First-principles data

| Crystal | Space group | Method | Remark | Bulk-to-shear modulus ratio | Longitudinal wave speed c$_L$ [km/s] | Transverse speed of sound [km/s] | Average sound velocity [km/s] | Θ$_D$ [K] | Minimum phonon thermal conductivity [W/m-K] |
|---|---|---|---|---|---|---|---|---|---|
| PtPS$_4$ | P$\bar{1}$ | r²SCAN+rVV10 | metallic, and in good metals electrons carry most of the heat | 2.06 | 2.53 | 1.38 | 1.53 | 158 | 0.35 |